Calculated properties

Task: estimate the MGGAC result for TiNi6Al in Pmm2 (using the TiCu6Al cell parameters).
Answer: density of states within about 0.2 eV of the Fermi level 0.931 states/eV per atom

Q: What does HSEsol give for ScNi2 in Fd-3m?
A: The density of states within about 0.2 eV of the Fermi level is 0.433 states/eV per atom.

Q: What does optB88-vdW give for Mo4InAlC2 in P-6m2?
A: The density of states within about 0.2 eV of the Fermi level is 0.597 states/eV per atom.

Q: What does GGA-PBEsol give for Zr2TiMoSi4 in Pm?
A: The density of states within about 0.2 eV of the Fermi level is 0.578 states/eV per atom.

Task: estimate the vdW-DF-cx result for Zr4TaN4 in I4/m ((001)-plane biaxial strain: +2%).
Answer: density of states within about 0.2 eV of the Fermi level 0.369 states/eV per atom

Task: estimate the r²SCAN result for argentic fluoride (AgF2) in Cmce ((010)-plane biaxial strain: +0.5%).
Answer: density of states within about 0.2 eV of the Fermi level 0.541 states/eV per atom

Task: estimate the WC result for PbSb3 in R-3m.
Answer: density of states within about 0.2 eV of the Fermi level 0.382 states/eV per atom

Task: estimate the rev-vdW-DF2 result for VReSe3Te in Pm (-1% biaxial strain in the (001) plane).
Answer: density of states within about 0.2 eV of the Fermi level 0.404 states/eV per atom, energy relative to the unstrained cell 2.022 meV/atom and mean in-plane stress, positive in tension -1.599 GPa

Task: estimate the r²SCAN result for tungsten diarsenide (WAs2) in C2/m ((001)-plane biaxial strain: +2.4%).
Answer: density of states within about 0.2 eV of the Fermi level 0.442 states/eV per atom, energy relative to the unstrained cell 15.78 meV/atom and mean in-plane stress, positive in tension 5.916 GPa

Task: estimate the optPBE-vdW result for AgCu4CoSn2 in Pmm2 ((010)-plane biaxial strain: +2%) (remark: doubtful).
Answer: density of states within about 0.2 eV of the Fermi level 0.588 states/eV per atom, spin polarisation near the Fermi level -36.54 %, largest spin moment on one atom 0.869 μB and energy relative to the unstrained cell 5.479 meV/atom

Task: estimate the r²SCAN result for Mg5Zr4 in I4/mmm ((110)-plane biaxial strain: -2%).
Answer: density of states within about 0.2 eV of the Fermi level 0.635 states/eV per atom, energy relative to the unstrained cell 5.666 meV/atom and mean in-plane stress, positive in tension -1.939 GPa

Task: estimate the r2SCAN+SOC result for Ti4CoPd in P4/mmm.
Answer: density of states within about 0.2 eV of the Fermi level 0.665 states/eV per atom, largest spin moment on one atom 1.222 μB and largest orbital moment on one atom, in size 0.037 μB

Q: What does HSE give for KGa6 in Pm-3m?
A: The density of states within about 0.2 eV of the Fermi level is 0.326 states/eV per atom.

Q: What does mBEEF give for TiCo2As2 in P-3m1 (+1.5% uniaxial deformation along [1-100])?
A: The density of states within about 0.2 eV of the Fermi level is 0.680 states/eV per atom.

Task: estimate the WC result for Nb6GaBi in Pm-3 (remark: doubtful: the average over energy may be far from the value at the Fermi level itself, and can even change the other way).
Answer: density of states within about 0.2 eV of the Fermi level 1.419 states/eV per atom

Q: What does TM give for bismuth oxytelluride (Bi2O2Te) in I4/mmm (+1% uniaxial deformation along [110])?
A: The density of states within about 0.2 eV of the Fermi level is 0.050 states/eV per atom.

Q: What does GGA-PBEsol give for Nb2Si3C5 in I-4m2?
A: The density of states within about 0.2 eV of the Fermi level is 0.260 states/eV per atom.

Task: estimate the r²SCAN result for In2Bi3Sb in P-6m2 (-1.5% uniaxial deformation along [0001]) (remark: doubtful: the k-mesh, or the interpolation on it, may be too coarse).
Answer: density of states within about 0.2 eV of the Fermi level 0.508 states/eV per atom, energy relative to the unstrained cell 1.804 meV/atom and uniaxial stress, positive in tension -1.229 GPa

Q: What does GGA-PBEsol give for Li3In2 in R-3m (+1% biaxial strain in (0001), no Poisson relaxation)?
A: The density of states within about 0.2 eV of the Fermi level is 0.213 states/eV per atom, the energy relative to the unstrained cell is 0.838 meV/atom and the mean in-plane stress, positive in tension is 1.002 GPa.

Task: estimate the r2SCAN+D3(BJ) result for BeCu3Te4 in P-43m.
Answer: density of states within about 0.2 eV of the Fermi level 0.568 states/eV per atom

Task: estimate the AM05 result for Ti4Mo3 in R-3m.
Answer: density of states within about 0.2 eV of the Fermi level 1.663 states/eV per atom

Task: estimate the r²SCAN result for CaPdCu in Imma.
Answer: density of states within about 0.2 eV of the Fermi level 0.281 states/eV per atom

Q: What does r2SCAN+rVV10 give for HfV2Se6 in C2/m (on the lattice of HfPt2Se6)?
A: The density of states within about 0.2 eV of the Fermi level is 0.581 states/eV per atom, the spin polarisation near the Fermi level is 73.10 % and the largest spin moment on one atom is 1.515 μB.

Task: estimate the LDA result for nickeline (nickel monoarsenide) ((10-10)-plane biaxial strain: +3%).
Answer: density of states within about 0.2 eV of the Fermi level 0.561 states/eV per atom, mean Fermi velocity 5.466 10⁵ m/s, energy relative to the unstrained cell 13.88 meV/atom and mean in-plane stress, positive in tension 5.640 GPa